Simulation summary

With PET-OMat-S (machine-learned potential), we obtain for ReNi4 (I4/m) a volume of 11.5 Å³/atom. With HSE06, we obtain for GaLiSTe (Cc) a calculated smallest direct gap of 3.037 eV, a shear modulus (Hill average) of 18.92 GPa, a Young's modulus (Hill average) of 48.52 GPa, a Poisson's ratio (Hill average) of 0.282, a longitudinal speed of sound in a polycrystal of 3.958 km/s and a transverse speed of sound in a polycrystal of 2.179 km/s. With OFR2, we obtain for GaCr4 (I4/m) a volume of 11.5 Å³/atom. Calculations on BiBaSbO6 (P312) with HSE06 yield a mean electron effective mass of 0.48 m_e.